1. AlN(10-10), with one NH2 on each top Al and one H on each top N, reaction N-AlCl2* + NH2 → N-AlCl(NH2)* + Cl (ligand's substitution by a radical; following N-H* + AlCl3 → N-AlCl2* + HCl; the grafted Al is bonded to one N and two NH2 of the surface), 0.93 nm² cell: r2SCAN+rVV10 saddle-point distance R(Al···N) of the bond formed in the reaction 2.50 Å, TS bond length of the scissile Al-Cl bond 2.33 Å
2. stibnite diantimony trisulfide, bromine at the sulfur position, on the 4c site with 3 Sb neighbours at a mean 2.75 Å: r2SCAN+rVV10 with HSE06 band edges (remark: this method missed its lab check) (+/-) level relative to the valence band maximum 1.44 eV, (+/-) level's depth below the conduction band minimum 0.39 eV
3. O vacancy with added H near the interface of orthorhombic HfO₂(100) on amorphous SiO₂, 0.7 Å into the orthorhombic HfO2 from interface 1: TASK (remark: one site in one model; the same calculation in HSE06 missed its lab check) ε(+1/-1) − E_VBM (orthorhombic HfO₂) 5.25 eV
4. amorphous Si3N4 with 4.3 NH2 and 4.3 NH per nm², reaction N-H* + InMe3 → N-InMe2* + CH4 (first ligand exchange), 1.16 nm² cell: r2SCAN+rVV10 (remark: its edge-sharing tetrahedra may be unusually reactive; one patch of a glass that a learned potential made) slab HOMO energy vs. vacuum after reaction (any gas-phase product removed) -4.73 eV, post-reaction slab LUMO (vs. vacuum, any volatile product removed) -1.12 eV, reaction-induced change in the cell's outward surface dipole, with any gaseous byproduct removed, relative to the surface before the step -0.18 e Å
5. SiO₂(101) (α-cristobalite, 4.9 single silanols/nm²), band of the O-H stretch of weakly hydrogen-bonded OH bonded to Hf and Si (one mode per cell) at the reacting site after the step O-HfBr3* + H2S → O-HfBr2(SH)* + HBr (earlier: HfBr4 binds at O-H and loses Br as HBr), 1.6 nm² cell: r2SCAN+rVV10 (remark: the product may have lower forms) avg. bond length (stretching bonds) 0.975 Å, Cartesian force constant of the bonded pair projected onto the bond axis 44.0 eV/Å², hydrogen-bonded H···O separation 2.32 Å
6. In-Ga-O in the amorphous phase (In:Ga at. ratio 1:2), Ga atom (bonded to 4 O; 2.64 Å from the defect) at interstitial H (charge -1; as a hydroxyl; nearest metals Ga at 2.5 Å, Ga at 2.5 Å, Ga at 2.5 Å, Ga at 2.6 Å and In at 2.8 Å): r2SCAN meta-GGA (remark: such values missed their lab check; a learned potential made the glass; metals trap two of the electrons, and in HSE06 such forms are almost never as stable as charge +1; includes a lasting rearrangement of the glass) nuclear quadrupole coupling constant C_Q of ⁷¹Ga 19.6 MHz, ηQ 0.23
7. isolated Ti adatom on strained Cu(100) (in-plane εxx = εyy = −3%): transition-state theory on r2SCAN+rVV10 (remark: not checked against measurements) rate constant k_hop(25 °C) per path, easiest direction 5.3e+06 s⁻¹, rate constant k_hop(100 °C) per path, easiest direction 7.7e+07 s⁻¹, rate constant k_hop(250 °C) per path, easiest direction 1.6e+09 s⁻¹, rate constant k_hop(400 °C) per path, easiest direction 9e+09 s⁻¹
8. zinc monoselenide, palladium at the zinc position: r2SCAN with HSE06 band edges (remark: such peaks were too low in GaN) vertical emission energy for radiative hole capture by the -1 state 1.21 eV
9. beta-gallium sesquioxide (C2/m), defect pair of a gallium vacancy and calcium at the gallium position, on the Ga site with 4 O neighbours at a mean 1.84 Å and the Ga site with 6 O neighbours at a mean 2.00 Å, net spin 2 μB at charge 0 and 1 μB at charge -1: HISS (remark: the same atoms are lower as another defect; the host also self-traps holes; such values missed their lab check) emission linewidth at 0 K for hole capture by the -1 charge state 0.56 eV
10. prereaction complex for gas-phase formation of Zr(OH)₄ and HCl from Zr(OH)₃Cl and H₂O by protonolysis, singlet: PBE0-D3(BJ)//ωB97X-D3(BJ) (remark: not checked against measurements) enthalpy relative to the separated reactants at 298 K -51.1 kJ/mol
11. gaseous TiF4(NCMe), name: (acetonitrile)tetrafluorotitanium: binary-encounter-Bethe (BEB) theory on G0W0 levels//ωB97X-D3(BJ) (remark: not checked against measurements) kiz (Maxwellian, Te = 2 eV) 5.6e-17 m³/s, kiz (Maxwellian, Te = 3 eV) 8.7e-16 m³/s, kiz (Maxwellian, Te = 5 eV) 9.1e-15 m³/s, kiz (Maxwellian, Te = 10 eV) 6.6e-14 m³/s
12. gaseous ZrH(vinyl)3, name: hydridotrivinylzirconium: B2GP-PLYP-D3(BJ)//ωB97X-D3(BJ) (remark: not checked against measurements) vertical ionization potential 8.99 eV, adiabatic ionisation energy to the rearranged cation 5.86 eV, adiabatic electron affinity including structural rearrangement of the anion 0.38 eV, vertical detachment energy of the rearranged anion 0.72 eV